First-principles data

According to r2SCAN+rVV10, the (01-2) facet of C4 F12 P2 (space group P-1, triclinic) has a surface energy of 0.1 J/m2.
At the r2SCAN+D4 level, the (20-3) surface of NbPtMoS7 (space group C2/m) shows a surface energy of 0.4 J/m2.